Computed values

Crystal	Space group	Method	Remark	Formation energy per atom [eV atom⁻¹]
Ta$_{2}$NbRu	Fm-3m	TPSS	-	-0.3
Au$_{3}$TaSe$_{4}$	P-43m	DFT-PBEsol	doubtful: two programs disagree under PBEsol	-0.3
Cu$_{2}$Pt$_{3}$	P-3m1	rMS-RPBEl	doubtful: it includes the strain energy of another functional's geometry	0.2
ordered Mg$_{0.5}$Hg$_{0.5}$O	P6$_{3}$/mmc	MS0	-	-1.7
ScCuNiSn	F-43m	WC	-	-0.5
MoVN	P3m1	MACE-MPA-0 (machine-learned potential)	-	-0.5
HfAu$_{2}$Al	P6$_{3}$/mmc	r²SCAN+SOC	-	-0.6
Li$_{2}$HfBr$_{2}$I$_{4}$	C2/m	PET-OMat-S (machine-learned potential)	-	-1.3
HfNb$_{3}$C$_{2}$N$_{2}$	Pmmm	DFT-HSE06	doubtful: it includes the strain energy of another functional's geometry	-1.0
MgPtZn	Pm	DFT-PBEsol	-	-0.5
LuScV$_{2}$O$_{8}$	I-4	DFT-HSE06	-	-3.0
Ti2Ru3Bi2	R3m	DFT-HSE06	-	-0.4
In$_{3}$PS$_{3}$	Cm	DFT-HSE06	-	-0.6
YHI$_{2}$	P6$_{3}$/mmc	HSE06+D3(BJ)	doubtful: it includes the strain energy of another functional's geometry	-1.7
Zr4Ag4Al3Ga	Imm2	r²SCAN+SOC	doubtful: it includes the strain energy of another functional's geometry	-0.3
Au$_{4}$PdSn$_{3}$	Pmm2	DFT-HSE06	-	-0.1